First-principles data

crystal; space group; theory; remark; result
Y2Ge(10-10) slab; P-62m; r2SCAN meta-GGA; on (10−10), next to Y; energy of dissociatively adsorbed H2 with adjacent fragments, using the r²SCAN functional -1.87 eV
CuGeAsS(010) slab; Pmn21; r2SCAN meta-GGA; on (010), next to S; energy of dissociatively adsorbed H2 with adjacent fragments, using the r²SCAN functional 0.57 eV
NdDy3(0001) slab; P63/mmc; r2SCAN meta-GGA; on (0001), next to Dy and Nd; energy of dissociatively adsorbed H2 with adjacent fragments, using the r²SCAN functional -2.03 eV
Mg5Tc2(001) slab; I4/mmm; r2SCAN meta-GGA; on the first side of (001), next to Mg and Tc; energy of dissociatively adsorbed H2 with adjacent fragments, using the r²SCAN functional -0.42 eV
Ba4Zn(001) slab; I4/mmm; r2SCAN meta-GGA; on the first side of (001), next to Ba; "energy of dissociatively adsorbed H2 with adjacent fragments, using the r²SCAN functional -1.56 eV; E_TS for H2 dissociation in r2SCAN -0.01 eV"
PrEu2(001) slab; I4/mmm; r2SCAN meta-GGA; on (001), next to Eu and Pr; energy of dissociatively adsorbed H2 with adjacent fragments, using the r²SCAN functional -1.86 eV
NaMg3Al8(0001) slab; P3m1; r2SCAN meta-GGA; on the first side of (0001), nearest to Al; energy of dissociatively adsorbed H2 with adjacent fragments, using the r²SCAN functional -0.02 eV
Cu2InSe3(110) slab; Cc; r2SCAN meta-GGA; on the Se side of (110), next to Se; energy of dissociatively adsorbed H2 with adjacent fragments, using the r²SCAN functional -0.27 eV